Calculated properties

| Formula | Method | Reaction enthalpy at 298 K [eV] |
|---|---|---|
| net reaction W(CO)₆(gas) + 6 N₂O(gas) → W(solid) + 6 CO₂(gas) + 6 N₂(gas) | CCSD(T) with measured sublimation enthalpies | -19.95 |